Calculated properties

According to r2SCAN+SOC, Y replacing Hf (Y_Hf) in Hf₂Ge (I4/mcm) (1 in 16) has a density of states within about 0.4 eV of the Fermi energy of 0.460 states/eV per atom.
According to BEEF-vdW, Pb replacing Ag (Pb_Ag) in SrMg₉Ag₂ (P6/mmm) (1 in 12) has a density of states within about 0.4 eV of the Fermi energy of 0.394 states/eV per atom.
According to HSE06+D3(BJ), TiPt₄S₄Se₆ (P3m1) has a density of states within about 0.4 eV of the Fermi energy of 0.100 states/eV per atom.
At the DFT-r2SCAN level, TiPd₂ (I4/mmm) shows a density of states within about 0.4 eV of the Fermi energy of 0.596 states/eV per atom.
According to rev-vdW-DF2, the neutral Sc self-interstitial (Scᵢ) in Sc₃RuGa₃Ge₂ (P31m) (54-atom cell) has a density of states within about 0.4 eV of the Fermi energy of 0.387 states/eV per atom.
At the HSEsol level, Pt replacing Ir (Pt_Ir) in Ir₃Sn₇ (Im-3m) (1 in 12) shows a density of states within about 0.4 eV of the Fermi energy of 0.218 states/eV per atom.
According to DFT-PBEsol, fcc aluminium has a density of states within about 0.4 eV of the Fermi energy of 0.392 states/eV per atom.
According to DFT (LDA), Ba3Sr3Ca8 (P-1) has a density of states within about 0.4 eV of the Fermi energy of 1.402 states/eV per atom.
According to DFT-r2SCAN, YPtPdIn (F-43m) has a density of states within about 0.4 eV of the Fermi energy of 0.464 states/eV per atom.
At the DFT-r2SCAN level, Re replacing W (Re_W) in Ti₃WAl₂ (P4/mmm) (1 in 4) shows a density of states within about 0.4 eV of the Fermi energy of 0.638 states/eV per atom.
At the GAM level, the neutral Pt self-interstitial (Ptᵢ) in Zr₄PtSi (P4/mcc) (24-atom cell) shows a density of states within about 0.4 eV of the Fermi energy of 0.909 states/eV per atom.
At the DFT-HSE06 level, Pd replacing Ni (Pd_Ni) in NiAu₃ (C2/m) (1 in 8) shows a density of states within about 0.4 eV of the Fermi energy of 0.304 states/eV per atom.
According to DFT-HSE06, Nb₁₁CuO₁₂ (I4/mmm) has a density of states within about 0.4 eV of the Fermi energy of 0.279 states/eV per atom.
According to DFT-HSE06, Fe13Si3 (Pm-3m) has a density of states within about 0.4 eV of the Fermi energy of 0.371 states/eV per atom, a spin polarization near EF of -34.66 % and a maximum atom-resolved spin moment of 3.046 Bohr magnetons.
At the OFR2 level, Ca₃IrSn₃ (P-1) shows a density of states within about 0.4 eV of the Fermi energy of 0.435 states/eV per atom.
At the DFT-PBEsol level, Sr replacing Ca (Sr_Ca) (next to 3 Ir and 10 Sn) in Ca₂RuIrSn₄ (Amm2) (1 in 8) shows a density of states within about 0.4 eV of the Fermi energy of 0.469 states/eV per atom.
According to AM05, a neutral Li-on-Os antisite in Ba2LiOsO6 (Fm-3m) (40-atom cell) has a density of states within about 0.4 eV of the Fermi energy of 0.461 states/eV per atom.
At the r2SCAN+rVV10 level, a neutral vacant Au site (Vac_Au) (next to 8 Au and 4 Cu) in PdAu₆Cu (P4/mmm) (32-atom cell) shows a density of states within about 0.4 eV of the Fermi energy of 0.296 states/eV per atom.
At the DFT-HSE06 level, Zr₃Ti₅PN₇ (C2) (far pair) shows a density of states within about 0.4 eV of the Fermi energy of 0.332 states/eV per atom.
At the HSEsol level, Sn replacing Si (Sn_Si) in Y₂Pd₅Si₂ (P4/mmm) (1 in 8) shows a density of states within about 0.4 eV of the Fermi energy of 0.264 states/eV per atom.
At the DFT-PBEsol level, Pb replacing Si (Pb_Si) in BaScSi (P4/nmm) (1 in 8) shows a density of states within about 0.4 eV of the Fermi energy of 0.831 states/eV per atom.
According to TM, Ru replacing Pd (Ru_Pd) in PdAl₂ (Fm-3m) (1 in 16) has a density of states within about 0.4 eV of the Fermi energy of 0.381 states/eV per atom.
At the DFT-HSE06 level, Y replacing Pd (Y_Pd) in Cu3Au-type PdCu₃ (1 in 8) shows a density of states within about 0.4 eV of the Fermi energy of 0.250 states/eV per atom.
At the DFT-HSE06 level, a neutral Zr interstitial in Zr3GaC2 (P63/mmc) (36-atom cell) shows a density of states within about 0.4 eV of the Fermi energy of 0.186 states/eV per atom.
At the DFT-HSE06 level, Mo replacing Nb (Mo_Nb) (site 1 of 2) in ZrNb₂WN₄ (P3m1) (1 in 8) shows a density of states within about 0.4 eV of the Fermi energy of 0.228 states/eV per atom.
According to DFT-HSE06, Zr replacing Hf (Zr_Hf) (3-fold site) in Hf₈C₄N (R-3m) (1 in 16) has a density of states within about 0.4 eV of the Fermi energy of 0.269 states/eV per atom.
According to DFT-HSE06, a neutral vacant Si site (Vac_Si) in Pt₅AlSi (P4/mmm) (28-atom cell) has a density of states within about 0.4 eV of the Fermi energy of 0.479 states/eV per atom.
According to HSEsol, a neutral Si vacancy in Pd4Ni2Ge2Si (Amm2) (36-atom cell) has a density of states within about 0.4 eV of the Fermi energy of 0.271 states/eV per atom.
According to vdW-DF3-opt2, WPt₆Cu (P4/mmm) has a density of states within about 0.4 eV of the Fermi energy of 0.726 states/eV per atom.
According to DFT-HSE06, dihafnium silicide (Hf₂Si) (I4/mcm) has a density of states within about 0.4 eV of the Fermi energy of 0.299 states/eV per atom.
At the DFT (LDA) level, SrRh₂As₂ (P2₁/c) shows a density of states within about 0.4 eV of the Fermi energy of 0.435 states/eV per atom.
According to r2SCAN+SOC, Pd₁₃Si₂ (P-1) has a density of states within about 0.4 eV of the Fermi energy of 0.766 states/eV per atom.